DFT results

We ran r2SCAN on a Ga atom (bonded to 4 O at 1.82 to 1.88 Å) (the highest in coupling of 3 such) in amorphous Ga-Zn oxide (Ga:Zn = 1:1) (defect-free, quenched sample 5) (remark: such values missed their lab check; a learned potential made the glass) and found that its ⁷¹Ga QCC (C_Q) is 9.4 MHz and its quadrupolar asymmetry parameter ηQ is 0.76. We ran r2SCAN on a Ga atom (bonded to 4 O; to 5 O without the defect; 2.10 Å from the defect) at an O vacancy (charge 0; the missing O was bonded to 3 Ga; nearest metals Ga at 2.1 Å, Ga at 2.1 Å, Ga at 2.3 Å, Ga at 3.0 Å and Ga at 3.2 Å) in amorphous Ga2O3 (remark: such values missed their lab check; a learned potential made the glass) and found that its ⁷¹Ga QCC (C_Q) is 16.6 MHz and its quadrupolar asymmetry parameter ηQ is 0.25. We ran HSE06 on r²SCAN geometries on a Ga atom (bonded to 4 O; 3.02 Å from the defect) at an O vacancy holding two H (charge +2; as one H on metal and a hydroxyl; the missing O was bonded to 2 Ga and 1 Zn; nearest metals Ga at 1.9 Å, Ga at 2.2 Å, Zn at 2.6 Å, Ga at 3.0 Å and Ga at 3.6 Å) in a-InGaZnO (In:Ga:Zn = 1:4:1) (remark: such values missed their lab check; a learned potential made the glass) and found that its ⁷¹Ga QCC (C_Q) is -11.6 MHz. When a Ga atom (bonded to 5 O at 1.86 to 2.09 Å) in amorphous GaZnO_x (Ga/Zn = 2/1) (melt-quench model no. 6, without defects) is calculated with r2SCAN (remark: such values missed their lab check; a learned potential made the glass), the ⁷¹Ga QCC (C_Q) is 21.7 MHz and the quadrupolar asymmetry parameter ηQ is 0.30.